First-principles data

Formula	Space group	Case	Functional	Result	observed
Cu2 Ge1 O4	I41/a, no. 88	-	r2SCAN+U+rVV10	ΔE_f -1.15 eV per atom	-
Bi2ZrO6	P312	-	r2SCAN	D_calc 7.64 g cm⁻³; energy above the convex hull of competing phases 110 meV atom⁻¹; energy of cohesion 4.90 eV per atom	-
Ge2 Mn1 Re1	Pmc21, no. 26	-	r2SCAN	cell volume per atom 15.3 Å³ per atom	-
Ge1 Se3	P21/c, no. 14	-	r2SCAN+rVV10	cell volume per atom 31.2 Å³ per atom	-
Be1 S2 Zn1	R3m, no. 160	-	HSE06	calculated lowest direct bandgap 4.49 eV	-
Mg1 Np1 O6 Ru1	P-1, no. 2	-	r2SCAN	calculated lowest direct bandgap 0.32 eV	-
Cs4 Si1 Te4	P-43m, no. 215	-	HSE06	calculated lowest direct bandgap 2.51 eV	-
RaMn2N2	Pnma	-	HSE06	calculated lowest direct bandgap 1.63 eV	-
Cu5 Ti1	F-43m, no. 216	-	r2SCAN	net magnetic moment μ 0.00 μB/atom	-
Pd1 Pt1 Zn2	P4/mmm, no. 123	-	r2SCAN	cell volume per atom 14.0 Å³ per atom	-
Al2 O5 Ta1	P21/c, no. 14	-	r2SCAN	calculated lowest direct bandgap 0.28 eV	-
Ge1 Mn1 Ti6	F4132, no. 210	-	r2SCAN	cell volume per atom 16.1 Å³ per atom	-
Cr5 Te8	P-3m1, no. 164	-	r2SCAN	magnetic polarization (J = μ_0M) from r2SCAN 0.50 T	-
Fe1 In1 O3	R32, no. 155	-	HSE06	HSE06 mean altermagnetic band splitting 0.063 eV	-
ordered PbZr0.25Ti0.75O3	I4mm, no. 107	-	r2SCAN+rVV10	net magnetic moment μ 0.00 μB/atom	-
Nb2 S3	P21/m, no. 11	-	r2SCAN	ΔE_f -1.26 eV per atom	-
MgTa2O6	C2/m	no spin	r2SCAN	D_calc 6.40 g cm⁻³; energy of cohesion 6.70 eV per atom	-
3R-ZrCl2	R3m	-	diffusion Monte Carlo on cohesion (with LDA's fixed nodes, against r2SCAN)	change in cohesive energy on going from DFT to diffusion QMC 0.11 eV per atom	-
manganese monosilicide (MnSi)	P4/mmm, no. 123	-	r2SCAN	D_calc 5.84 g cm⁻³; energy above the convex hull of competing phases 128 meV atom⁻¹; energy of cohesion 4.15 eV per atom; Fermi-level density of states 0.28 per eV per atom	MnSi (cubic, P213): density = 5.9 g/cm³
Au4 O6 S2 Se6	P-1, no. 2	-	r2SCAN+rVV10	ΔE_f -0.53 eV per atom	-
B5 Be4 H24 Li1	P-4, no. 81	-	r2SCAN	D_calc 0.55 g cm⁻³; energy above the convex hull of competing phases 25 meV atom⁻¹; energy of cohesion 3.19 eV per atom	-
As1 La1 Mn1 Te1	Pmmn, no. 59	start: HSE06	spin-polarised G0W0@HSE06	energy of the lowest unoccupied d state relative to the CBM (G0W0 on HSE06) 1.04 eV	-
In3 O3 Y1	P3m1, no. 156	NSP calculation	r2SCAN	cell volume per atom 18.0 Å³ per atom	-
CaZnHf2N4	P2/m	-	r2SCAN	cell volume per atom 12.6 Å³ per atom	-